DFT results

Compound	System	Theory	Remark	Quadrupole coupling C_Q of ¹¹⁵In [MHz]	Field-gradient asymmetry η
reduced-density amorphous InGaZnO4 (ρ = 5.53 g cm⁻³)	In atom (bonded to 6 O; to 5 O without the defect; 2.50 Å from the defect) at interstitial H (charge -1; as a hydroxyl; nearest metals In at 2.5 Å, In at 2.7 Å, Zn at 2.7 Å, In at 2.7 Å and In at 2.9 Å)	DFT-r2SCAN	such values missed their lab check, which had only other elements; a learned potential made the glass; metals trap two of the electrons, and in HSE06 such forms are almost never as stable as charge +1; includes a lasting rearrangement of the glass	-162	0.66